Simulation summary

Formula	Space group	Functional	Result
cubic perovskite PbRbCl3	-	r2SCAN shifted to the HSE06 gap with spin–orbit coupling	refractive index at long wavelengths 1.98; electronic permittivity 3.90; refractive index at 589 nm 2.11; onset of direct absorption at 1 per μm 1.47 eV; calculated onset above band gap 0.12 eV; onset of direct absorption at 10 per μm 3.01 eV
VLiK2Br6	C2/m	r2SCAN+U+rVV10	net moment 0.00 μB/atom
Na2N2F	R-3m	DFT-r2SCAN	net moment 0.07 μB/atom
MnS2	Pmn21	r2SCAN+rVV10 shifted to the HSE06 gap	calculated onset above band gap 0.49 eV; onset of direct absorption at 10 per μm 1.58 eV; direct absorption at 589 nm 29 per μm; efficiency of an ideal solar cell 0.5 μm thick by direct absorption 17.3 %
GaVI4	P2/m	r2SCAN+U+rVV10	electrons per atom (filled shells, Ga 4s) 1.6; band centre from the Fermi level (filled shells, Ga 4s) -5.05 eV; electrons per atom (filled shells, Ga 4p) 1.5; electrons per atom (filled shells, V 3d) 3.7; band centre from the Fermi level (filled shells, V 3d) -1.87 eV; electrons per atom (filled shells, I 5p) 5.2
Zr5Ge3P	P63/mcm	DFT-r2SCAN	electrons per atom (filled shells, P 3p) 3.6; band centre from the Fermi level (filled shells, P 3p) -4.10 eV
Ga2Au3Ag2	C2/m	DFT-r2SCAN	states at the Fermi level 0.26 per eV per atom
PtRhNi	Cmcm	DFT-r2SCAN	energy of formation -0.05 eV/atom